First-principles data

Within HSE06, the fluorine–gold complex (F_i–Au_Si) in diamond cubic Si (space group Fd-3m) (charge +1, spin 1/2, about Cs symmetry, nucleus: Au with 6 Si at 2.44 to 2.91 Å and 1 F at 2.57 Å, part of the defect, 2.46 Å from the atom with the most spin) (remark: transition-metal guests' couplings missed their lab check) is found to have a principal component of the ¹⁹⁷Au HFC tensor with the smallest absolute value of -42.3 MHz, an intermediate-magnitude principal value of the ¹⁹⁷Au hyperfine tensor of -85.7 MHz, a principal component of the ¹⁹⁷Au HFC tensor with the largest absolute value of -87.6 MHz and a core-polarization part of the isotropic ¹⁹⁷Au hyperfine coupling of -3.19 MHz.

Within HSE06, interstitial Au in monoclinic HfO2 (space group P21/c) (charge 0, spin 1/2, about C1 symmetry, nucleus: Au with 3 O at 2.17 to 2.35 Å and 4 Hf at 2.59 to 2.81 Å, part of the defect and with the most spin) (remark: transition-metal guests' couplings missed their lab check; this charge is never the stable one) is found to have a principal component of the ¹⁹⁷Au HFC tensor with the smallest absolute value of 1609 MHz, an intermediate-magnitude principal value of the ¹⁹⁷Au hyperfine tensor of 1610 MHz, a principal component of the ¹⁹⁷Au HFC tensor with the largest absolute value of 1623 MHz and a core-polarization part of the isotropic ¹⁹⁷Au hyperfine coupling of 6.91 MHz.